Calculated properties

At the r2SCAN+rVV10 level, a neutral Te vacancy (next to 3 W) in W3MoS6Te2 in P3m1 (36-atom cell, from the pure elements) shows an E_form of 1.46 eV.